According to GGA-PBEsol, ScInTe<sub>2</sub> (scandium indium telluride) (space group R-3m, No. 166) has an electronic density of states near the Fermi level (within about 0.2 eV) of 0.228 states/eV per atom, a mean Fermi velocity ⟨v<sub>F</sub>⟩ of 3.164 10⁵ m/s, a G<sub>H</sub> of 24.66 GPa, a VRH-averaged elastic modulus E of 60.77 GPa, a second-order elastic constant C<sub>11</sub> of 67.64 GPa and a second-order elastic constant C<sub>12</sub> of 18.03 GPa.

According to GGA-PBEsol, copper-site zinc in K<sub>5</sub>CuSb<sub>2</sub> (potassium copper antimonide) (space group R-3m, No. 166) (1 in 4) (remark: doubtful) has a substitution energy E<sub>sub</sub> of 0.35 eV.

According to MACE-MPA-0 (machine-learned potential), a neutral Ti vacancy in LiTiP2O7 (space group P21) (44-atom cell, from the pure elements) (remark: doubtful: a label or description may not fit the structure that was computed) has an energy of formation of 3.59 eV.

At the HISS level, a slab model of the (100) surface of SrPd<sub>2</sub>Sb<sub>2</sub> (strontium palladium antimonide) (about 14 Å thick, with Cu for the outermost Pd) shows an electronic density of states near the Fermi level (within about 0.2 eV) of 0.310 states/eV per atom.

According to HSE, the (010) facet of Ga<sub>3</sub>InPSb<sub>3</sub> (space group P1, No. 1) (10.7 Å film) (remark: doubtful: it includes the strain energy of another functional's geometry) has a surface energy of 0.44 J/m².

According to PET-OMat-S (machine-learned potential), platinum-site aluminum in Y-Rh-Pt compound Y<sub>4</sub>Rh<sub>3</sub>Pt (space group P4/mmm, No. 123) (1 in 4) has a substitution energy E<sub>sub</sub> of 1.95 eV.

At the r2SCAN+D3(BJ)-ATM level, MgRhSi<sub>2</sub> (magnesium rhodium silicide) (space group Cmcm, No. 63) shows a volume of 14.9 Å3/atom.

According to GGA-PBEsol, the (10-10) facet of V<sub>3</sub>Cr<sub>3</sub>Ge<sub>2</sub> (vanadium chromium germanide) (space group R32, No. 155) (5.6 Å film) (remark: doubtful) has a workfunction of 4.26 eV.

According to HSE, Nb<sub>2</sub>Sb<sub>12</sub>Te<sub>21</sub> (space group P1, No. 1) (close pair) (remark: doubtful) has a theoretical largest spacing between adjacent energy levels near the Fermi level of 0.425 eV and a theoretical electronic gap between occupied and empty levels of 0.425 eV.

At the HSE level, a neutral Ta vacancy (17-fold site) in Ta5Si3N (space group P63/mcm) (36-atom cell) shows an electronic density of states near the Fermi level (within about 0.4 eV) of 0.327 states/eV per atom.

According to HSE, the (010) facet of InGa<sub>2</sub>Sb<sub>3</sub> (indium gallium antimonide) (space group Cmc2<sub>1</sub>, No. 36) (11.4 Å film) has a surface energy of 0.40 J/m².

According to r²SCAN, the (101) facet of W-Cr compound W<sub>3</sub>Cr<sub>2</sub> (space group P4/mmm, No. 123) (11.9 Å film) has an electronic density of states near the Fermi level (within about 0.2 eV) of 0.658 states/eV per atom, a spin polarization near E<sub>F</sub> of 4.24 % and a max. atomic spin moment m<sub>s</sub> of 3.269 Bohr magnetons.

At the r²SCAN level, V3Al (space group Pm-3n) shows an electronic density of states near the Fermi level (within about 0.4 eV) of 1.423 states/eV per atom.

At the HSE level, Ga3AlP2As2 (space group Fmm2) shows a theoretical electronic band gap of 1.94 eV.

At the PET-MAD-S 1.6 (machine-learned potential) level, the Ti-Nb-Rh compound Ti<sub>4</sub>Nb<sub>4</sub>Rh (space group I4/mmm, No. 139) (remark: without LO-TO splitting) shows a highest optical phonon frequency at Γ of 269 cm⁻¹.

At the GGA-PBEsol level, the Sc-Co-Cu-In compound ScCoCuIn (space group F-43m, No. 216) shows a second-order elastic constant C<sub>12</sub> of 103.0 GPa, a second-order elastic constant C<sub>44</sub> of 74.45 GPa, a Poisson's ratio (Voigt–Reuss–Hill average) of 0.315, a longitudinal wave speed c<sub>L</sub> in a polycrystal of 4.990 km s⁻¹, a transverse sound velocity v<sub>t</sub> of the polycrystalline aggregate of 2.594 km s⁻¹ and a Debye temperature from elastic constants of 349.6 K.

At the GGA-PBEsol level, the (11-20) surface of SrAg2Zn (space group R-3m) (4.5 Å film) shows a workfunction of 3.61 eV.

At the HSE level, Ga substituting for Si in SiGe (space group Pmmn) (1 in 16) shows a theoretical largest spacing between adjacent energy levels near the Fermi level of 0.596 eV and a theoretical electronic gap between occupied and empty levels of 0.000 eV. In experiments on Si0.5Ge0.5 (alloy, amorphous), the optical gap is 1.43 eV (film, hydrogenated a-Si,Ge:H, about 50 at.% Ge, magnetron sputtered, Tauc plot).

At the GGA-PBEsol level, the (101) facet of Fe-Ir-Zn compound Fe<sub>2</sub>Ir<sub>3</sub>Zn (space group P4/mmm, No. 123) (5.2 Å film) shows a net magnetic moment μ of 1.01 μB/atom.

According to GGA-PBEsol, La<sub>2</sub>ZnVO<sub>6</sub> (lanthanum zinc vanadium oxide) (space group R-3, No. 148) has an electronic density of states near the Fermi level (within about 0.4 eV) of 0.362 states/eV per atom, a spin polarization near E<sub>F</sub> of 96.38 % and a max. atomic spin moment m<sub>s</sub> of 0.787 Bohr magnetons.

At the r²SCAN level, bismuth-site antimony (site 1 of 2) in Ba<sub>2</sub>Bi<sub>2</sub>O<sub>7</sub> (barium bismuth oxide) (space group Imma, No. 74) (1 in 8) shows a lattice parameter along the a axis of 7.974 Å, a b-axis lattice constant of 10.98 Å, a c lattice constant of 8.154 Å, a ⟨d⟩ from the doped site to its 6 NNs of 2.017 Å and a change in cell volume per atom of -1.243 %.

At the rVV10 level, a sheet of W2Mo3Se10 (space group Cm) (2 layers) shows a theoretical electronic band gap of 1.16 eV. Experimentally, bulk Mo0.6W0.4Se2 (alloy, P63/mmc) has a smallest direct gap of 1.55 eV (single crystal, 300 K, A exciton transition energy, exciton binding not added, piezoreflectance).

At the r2SCAN+D3(BJ) level, an atomically thin sheet of ZrSe<sub>2</sub>I<sub>2</sub> (space group C2/m, No. 12) (3 layers) shows a cleavage energy of 0.23 J/m².

At the HLE17 level, the (10-10) surface of TaAs (space group P63/mmc) (17.3 Å film) shows an electronic density of states near the Fermi level (within about 0.2 eV) of 0.619 states/eV per atom.

According to BEEF-vdW, molybdenum-site vanadium in beta-MoB<sub>2</sub> (space group R-3m, No. 166) (1 in 8) (remark: doubtful: it includes the strain energy of another functional's geometry) has a substitution energy E<sub>sub</sub> of -0.58 eV.

At the GGA-PBEsol level, antimony-site indium in C1b RhMnSb (1 in 8) shows a substitution energy E<sub>sub</sub> of 1.16 eV.

According to r2SCAN+SOC, the (001) facet of Ca-Pt-In compound Ca<sub>8</sub>PtIn<sub>2</sub> (space group C2/m, No. 12) (6.7 Å film) (remark: doubtful: it includes the strain energy of another functional's geometry) has a surface energy of 0.70 J/m².

According to HSE, a slab model of the (10-11) surface of Rh-Pt compound RhPt (about 9 Å thick ({533} on the underlying cubic axes), with Ag for the outermost Pt) has a theoretical electronic band gap of 0.00 eV.

According to GGA-PBEsol, a neutral yttrium monovacancy (next to 12 Pt and 4 Y) in Ca-Y-Pt compound CaY<sub>3</sub>Pt<sub>8</sub> (space group P3m1, No. 156) (36-atom cell, from the pure elements) has an energy of formation of 2.77 eV.

According to GGA-PBEsol, the (0001) surface of MnFe2Ni2 (space group R-3m) (12.0 Å film) has an electronic density of states near the Fermi level (within about 0.2 eV) of 1.516 states/eV per atom, a spin polarization near E<sub>F</sub> of -6.13 % and a max. atomic spin moment m<sub>s</sub> of 2.586 Bohr magnetons.

At the PET-OMat-S (machine-learned potential) level, the (100) facet of Mn-Fe compound MnFe<sub>3</sub> (space group I4/mmm, No. 139) (3.4 Å film) shows a surface energy of 2.43 J/m².

According to r2SCAN+D3(BJ)-ATM, a neutral S vacancy (site 4 of 4) in Cd3ZnS4 (space group Cc) (32-atom cell) has a theoretical largest spacing between adjacent energy levels near the Fermi level of 2.011 eV and a theoretical electronic gap between occupied and empty levels of 2.011 eV.